With r2SCAN, we obtain for tetragonal (P42/nmc) Hf0.5Zr0.5O2 with Y on 12.5% of the cation sites and Nb on 12.5% of the cation sites (stress-free, one quasi-random Hf12Zr12Y4Nb4O64 cell) (remark: the same calculation in r2SCAN+rVV10 missed its lab check) a one third of the trace of the static dielectric tensor at fixed strain of 38.9, a smallest principal static relative permittivity, strain-clamped of 21.8, an intermediate principal static dielectric constant at constant strain of 45.0 and a largest principal static dielectric constant at fixed strain of 50.0. Calculations on the band of the Si-O stretch of OH bonded to Si (mixed with the motion of the slab's own bonds; one mode per cell) at the reacting site before the step O-HfCl3* + H2O → O-HfCl2(OH)* + HCl (earlier: HfCl4 binds at O-H and loses Cl as HCl) on α-cristobalite SiO2(101) with 4.9 single silanols per nm² (1.6 nm² cell) with r²SCAN+rVV10 (remark: not checked against measurements) yield an infrared band strength per cell for out-of-plane polarisation of 26 km/mol. Calculations on a freestanding anatase-phase (I41/amd) TiO2 nanosheet with (112) faces and 6 cation layers (surface loading of 1 H2O for every 29 Å² of each face) with r²SCAN+rVV10 (remark: not checked against measurements) yield a mean cation–anion bond length in cation layer 1 (numbered from the surface, average of the two faces) of 1.892 Å, a mean cation–anion bond length in cation layer 2 (numbered from the surface, average of the two faces) of 1.940 Å and a mean cation–anion bond length in cation layer 3 (numbered from the surface, average of the two faces) of 1.944 Å. Calculations on a Zn atom (bonded to 4 O; 3.41 Å from the defect) at interstitial H (charge -1; as H on metal; nearest metals Zn at 1.5 Å, Ga at 2.1 Å, In at 3.3 Å, Zn at 3.4 Å and Ga at 3.5 Å) in amorphous In-Ga-Zn oxide (In:Ga:Zn = 1:2:1) with r2SCAN (remark: such values missed their lab check; a learned potential made the glass; usually not the lowest form at this charge; includes a lasting rearrangement of the glass) yield a C_Q(⁶⁷Zn) of 28.2 MHz and an electric field gradient asymmetry parameter of 0.54.